DFT results

Task: estimate the DD-PBE0 on HSE06 geometries result for a substitutional Mg impurity at the Si site in beta-silicon nitride (charge 0, spin 1, about Cs symmetry, nucleus: N with 3 Si at 1.74 to 1.77 Å, 2.84 Å from the atom with the most spin, mean of 2 alike).
Answer: isotropic ¹⁴N hfcc 3.08 MHz, ¹⁴N anisotropic hyperfine constant b (A∥ = a + 2b) 2.49 MHz, ¹⁴N quadrupole coupling constant e²qQ/h -1.49 MHz and Voronoi atomic spin population ρ 0.086 electrons

Task: estimate the PBEsol on HSE06 geometries result for a N interstitial neighboring a substitutional Al impurity at the Ga site in gallium(III) nitride (charge 0, spin 1/2, about C1 symmetry, nucleus: N with 1 N at 1.36 Å, 1 Al at 1.85 Å and 1 Ga at 1.86 Å, part of the defect and with the most spin).
Answer: isotropic ¹⁴N hfcc 13.4 MHz, ¹⁴N anisotropic hyperfine constant b (A∥ = a + 2b) 26.1 MHz, ¹⁴N quadrupole coupling constant e²qQ/h -3.79 MHz and Voronoi atomic spin population ρ 0.505 electrons